According to ωB97M-V//ωB97X-D3(BJ), MoCl4 + GeH4 → MoHCl3 + GeH3Cl (gas-phase ligand exchange) has a quantum tunnelling correction factor at 100 °C from the Eckart model for the highest transition state of 1, a quantum tunnelling correction factor at 200 °C from the Eckart model for the highest transition state of 1, a quantum tunnelling correction factor at 300 °C from the Eckart model for the highest transition state of 1 and a quantum tunnelling correction factor at 400 °C from the Eckart model for the highest transition state of 1.

According to r2SCAN, H_i near the a-HfO2/a-In2O3 interface (3.4 Å into the amorphous HfO2 from interface 1, bonded to 1 O at charge +1, bonded to 2 Hf at charge -1) (remark: one site in one model; not converged with the cell's size; its depth differs with its charge; the same calculation in HSE06 missed its lab check) has a spacing of the (q/q−1) and (q+1/q) charge transition levels, U_eff = ε(q/q−1) − ε(q+1/q), at q = 0 of -3.90 eV.

According to HSE06, a Ge vacancy with added 3 H near the interface of pseudomorphic Si0.5Ge0.5 on Si(001) (3.5 Å into the Si0.5Ge0.5 from interface 1) (remark: one site in one model; not checked against measurements) has an E_pass (vs. H2 molecules, EF at Si0.5Ge0.5 midgap, exothermic if negative) of -1.42 eV.

According to LAK on r²SCAN geometries, an O atom (bonded to 3 In and 1 Zn; to 3 In without the defect; 3.69 Å from the defect) at interstitial H (charge -1; as a hydroxyl; nearest metals Zn at 2.3 Å, Zn at 2.6 Å, In at 2.7 Å, In at 2.7 Å and In at 3.0 Å) in a-In-Zn-O (cation ratio In:Zn = 5:1) (remark: such values missed their lab check; a learned potential made the glass; it may ionize in a larger cell; metals trap two of the electrons, and in HSE06 such forms are almost never as stable as charge +1; includes a lasting rearrangement of the glass) has a ¹⁷O NMR quadrupolar coupling parameter C_Q of 3.95 MHz.